Task: estimate the r²SCAN-D4//ωB97X-D3(BJ) result for the gas-phase dissociative ionization e⁻ + GeCl3(Me-amd) → GeCl3 + Me-amd⁺ (rearranged) + 2 e⁻ (Me-amd: N,N'-dimethylacetamidinato) (remark: not checked against measurements).
Answer: thermodynamic threshold (T = 0 K) 11.31 eV

Task: estimate the r²SCAN result for carbon at the oxygen position adjacent to carbon at the oxygen position in ordered Hf0.5Zr0.5O2 (Pc, no. 7) (polar orthorhombic phase, Hf and Zr in alternate (001) planes, charge 0, on the O site with 2 Hf at 2.12 to 2.24 Å and 2 Zr at 2.15 to 2.26 Å and the O site with 2 Hf at 2.13 to 2.25 Å and 2 Zr at 2.13 to 2.26 Å, atom: C with 1 C at 1.36 Å, 2 Zr at 2.18 to 2.21 Å and 2 Hf at 2.32 to 2.58 Å, part of the defect).
Answer: QTAIM atomic charge of C in the ground state -1.02 e

Q: What does ωB97M-V//r²SCAN+rVV10 give for CO on the clean rutile TiO2(110) surface (molecularly adsorbed at 0.87 per nm²) (remark: depends on the slab's thickness)?
A: The E_slab+ads − E_slab − E_ads,free is -0.52 eV.

Q: What does ωB97M-V//ωB97X-D3(BJ) give for the gas-phase dissociative electron attachment e⁻ + GaMePh → GaMe + Ph⁻ (remark: not checked against measurements)?
A: The thermodynamic threshold (T = 0 K) is 0.70 eV.

Task: estimate the scalar-relativistic LDA result for an isolated system of one neutral titanium atom and one neutral strontium atom (ΔE = E_pair − ΣE_atom, lowest electronic state identified) (remark: not checked against measurements).
Answer: E_int at R = 2 Å 0.820 eV, E_int at R = 2.2 Å -0.300 eV, E_int at R = 2.4 Å -0.791 eV and E_int at R = 2.6 Å -0.970 eV

Task: estimate the optB86b-vdW on r²SCAN geometries result for silver at the carbon position in TaC (Fm-3m, no. 225) (remark: not checked against measurements).
Answer: defect formation energy of dissolved Ag, carbon chemical potential from diamond, Ag from its bulk 5.80 eV

Task: estimate the HSE06//r²SCAN+rVV10 result for the removal of one surface atom as SiF4(g) on initially bare Si(100), with buckled dimers (p(2×2)), after adsorbing 6.8 F per nm² (1.18 nm² cell) (remark: not checked against measurements; an upper bound).
Answer: energy required for removal at the least strongly held site found, any ligands being taken from the surface 4.15 eV

Task: estimate the r²SCAN ΔSCF on r²SCAN+rVV10 geometries result for a C atom (bonded to 2 H, C and Al; C-C 1.54 Å, C-Al 1.98 Å) of intact adsorbed Al(iBu)3 on OH-terminated α-cristobalite SiO2(101) bearing 4.9 single Si–OH groups per square nanometer (θ = 0.61 nm⁻²) (remark: its lab check passed, but had no case like this).
Answer: C 1s core-level binding energy (CLBE, from the surface's pre-adsorption vacuum level, aligned to one measured peak) 287.98 eV

Q: What does ωB97M-V//ωB97X-D3(BJ) give for gaseous WO(NH2)2⁻ (anion of: diamidooxotungsten)?
A: The spin multiplicity of the lowest electronic state is 2.

Task: estimate the r²SCAN ΔSCF on r²SCAN+rVV10 geometries result for a surface Ru atom (bonded to 6 Al and 4 Ru, and to C and O of the adsorbate; 0.1 Å above the adsorbate-free surface's top heavy atom; one of 3 alike) beside intact adsorbed W(CO)6 on pristine RuAl (110) facet (θ = 1.00 nm⁻²) (remark: its lab check passed, but had no case like this; at best metastable, as a reacted form is lower).
Answer: Ru 3d5/2 core-level shift with respect to the substrate line 0.31 eV, initial-state term of ΔEB(Ru 3d5/2) relative to the substrate line 0.36 eV and screening component of the substrate-referenced ruthenium 3d5/2 binding-energy shift -0.05 eV

Q: What does B3LYP-D4/C-PCM with no outer waters give for water-solvated C6H5N3 (singlet, protonated at ring N; ligand, in any protonation state: benzotriazole)?
A: The bond distance d(N–H) for the H with the most positive atomic charge is 1.019 Å and the ZPE is 279.1 kJ/mol.

Q: What does r²SCAN+rVV10 give for monoclinic (P21/c) ZrO2 with La on 6.25% of the cation sites and Ta on 6.25% of the cation sites (clamped to the polar phase's (001) plane at 0% biaxial strain, in its own lowest orientation, one quasi-random Zr28La2Ta2O64 cell) (remark: not checked against measurements)?
A: The tr(ε^S)/3 (static, relative) is 21.2, the out-of-plane static permittivity at fixed strain, long axis along the film normal and twofold axis in plane is 17.4, the average high-frequency dielectric constant ε∞ is 4.95, the lowest principal static dielectric constant at constant strain is 17.0, the median principal value of the static relative permittivity tensor, constant strain is 22.8 and the highest principal static k value at fixed strain is 23.7.

Q: What does r²SCAN on r²SCAN+rVV10 geometries give for an I atom (bonded to Si, and to Ti of the surface; one of 2 alike) of intact adsorbed SiH2I2 on pristine C54 TiSi2(001) (θ = 0.64 nm⁻²) (remark: the thin slab distorts; the surface is metastable, as it has a lower form; at best metastable, as a reacted form is lower)?
A: The Q_Bader of I (ground state) is -0.52 e, the I Bader charge (core-hole state, incl. hole charge) is -0.06 e and the gain in QTAIM electron population of the adsorbate due to the core hole (exaggerates the charge transfer) is 0.87.

Task: estimate the rev-vdW-DF2 result for the reaction CH2NC(CH3)NC* → CHNC(CH3)NC* + H* on Co/Si-terminated CoSi(100).
Answer: C-H separation at the saddle point for the dissociating bond 1.62 Å, magnitude of the TS imaginary frequency with the slab atoms held fixed 764 cm^-1, q_Bader(ads) at the TS -1.36 e and E_ZPE(TS) − E_ZPE(IS) -0.13 eV

Q: What does RPBE on rescaled rev-vdW-DF2 geometries give for substitutional Ga at the Ni site 0.3 Å below the Ni/Si-terminated NiSi(111) surface (shortest axis b, longest axis c, gallium relaxes out of the lattice site) (remark: the same calculation in rev-vdW-DF2 missed its lab check on pure metals)?
A: The Ga_Ni defect formation energy with chemical potentials from gas-phase GaH3 minus 3/2 H2 for Ga and the ferromagnetic elemental solid for Ni is -0.42 eV and the E_segr from a like site at 4.0 Å depth to this site (negative if exothermic) is -1.53 eV.

Task: estimate the DD-r²SCAN result for rhodium at the silicon position in zinc-blende Si0.5Ge0.5 (F-43m, no. 216) (ordered alloy, total magnetic moment 0 μB for q = +1 and 1 μB for q = 0) (remark: the same atoms are lower as another defect; such values missed their lab check).
Answer: vertical emission energy for radiative electron capture at charge state +1 0.49 eV, vertical excitation energy from the defect level to the CBM, initial charge state 0 0.75 eV, Eem for hole capture at q = 0 (vertical, if radiative) 0.34 eV and vertical valence-band-to-defect transition energy, initial charge +1 0.61 eV

Task: estimate the scalar-relativistic MP2 result for an isolated system of one neutral germanium atom and one neutral yttrium atom (lowest state found, head-on (180° c.m. scattering), c.m. energies) (remark: not checked against measurements; less sure, as one determinant describes the pair poorly).
Answer: closest-approach distance at 10 eV 1.629 Å

Q: What does transition-state theory on PBEsol with r²SCAN+rVV10's prefactor give for a single Pd adatom on a monolayer of Pd adopting the in-plane lattice of Mo(110) (remark: not checked against measurements; the added element's arrangement is assumed)?
A: The single-path hopping rate in the most favorable direction at 25 °C is 1.4e+06 s⁻¹, the single-path hopping rate in the most favorable direction at 100 °C is 2.3e+07 s⁻¹, the single-path hopping rate in the most favorable direction at 250 °C is 6e+08 s⁻¹ and the single-path hopping rate in the most favorable direction at 400 °C is 3.6e+09 s⁻¹.

Q: What does PBE0-D3(BJ)//ωB97X-D3(BJ) give for the gas-phase dissociative ionization e⁻ + EtCHO → CH3CH2CO + H⁺ + 2 e⁻ (parent molecule: propanal)?
A: The thermodynamic threshold (T = 0 K) is 17.30 eV.

Task: estimate the GGA-PBEsol result for interstitial tin in B4 ZnO (at the global minimum of its migration energy profile) (remark: a rival form or path lies close; not checked against measurements).
Answer: lowest principal elastic dipole moment at charge +2 and EF = Ev (positive sign: defect expands the lattice) 23.6 eV, intermediate principal value of the force dipole tensor (elastic dipole, positive for dilation of the crystal) in the +2 charge state, EF at the valence band top 25.7 eV and largest eigenvalue of the defect force-dipole tensor at charge +2, with the Fermi level at the valence band edge (positive when the defect expands the lattice) 28.0 eV

Task: estimate the RPBE ΔSCF on r²SCAN+rVV10 geometries result for a Ga atom (in C4H10Ga; bonded to 2 C, and to 2 Ni and Al of the surface) of reacted GaEt3 (split into C4H10Ga (on Al and Ni) and C2H5 (on Al and Ni)) on pristine NiAl (110) facet (θ = 1.08 nm⁻²) (remark: its lab check passed, but had no case like this; its calibration, in a metal, may not carry over; other products may be lower).
Answer: Ga 2p3/2 core-level binding energy relative to EF (calibrated against one experimental peak) 1116.06 eV

Q: What does LAK + Boltzmann transport with a constant mean free path give for CrB-type ZrNi (structure optimized with r2SCAN, axes chosen so that b > c > a) (remark: the same calculation in r2SCAN missed its lab check; the lattice has imaginary phonons at 295 K in one or more functionals)?
A: The single-band carrier concentration at 295 K from the absolute value of the mean RH is 9.65 ×10²² cm⁻³ and the μH/λ at 295 K (mean free path λ in nm) is 0.402 cm2/V·s.

Q: What does r²SCAN+rVV10 give for the ligand transfer F* + TiCl4 → Cl* + TiFCl3, which hands Cl to a top Hf atom (originally bonded to 5 F and 3 O) on fluorinated monoclinic HfO2(-111) surface at a F coverage of 18.3 nm⁻² (cell area 1.31 nm²) (remark: this method missed its lab check on barriers; a higher saddle may lie on the way; the saddle may be that of another motion; the starting site has a lower form; the surface is metastable, as it has a lower form)?
A: The intrinsic barrier from the adsorbed state is 0.40 eV, the ΔETS (relative to the separated reactants) is -0.30 eV and the reverse barrier height referenced to the adsorbed products is 0.09 eV.

Q: What does transition-state theory on ωB97M(2)//ωB97M-V give for the gas-phase reaction TaH5 + NH3 → TaH4(NH2) + H2 (remark: not checked against measurements; the reactants first form a complex; the barrier from the reactants' complex may be much higher)?
A: The log10 k_eff (s⁻¹) per molecule at 100 Pa co-reactant pressure and 300 °C is 6.3 and the log10 k_eff (s⁻¹) per molecule at 100 Pa co-reactant pressure and 400 °C is 5.8.